{"compound": "K2CdBr2Cl2", "space_group": "#12", "system": "-2.25% biaxial strain in the (001) plane", "method": "HSE06 hybrid DFT", "distance from Br to its farthest first-shell neighbor [Å]": 2.842, "ε⊥ (normal to the (001) plane) [%]": 2.145}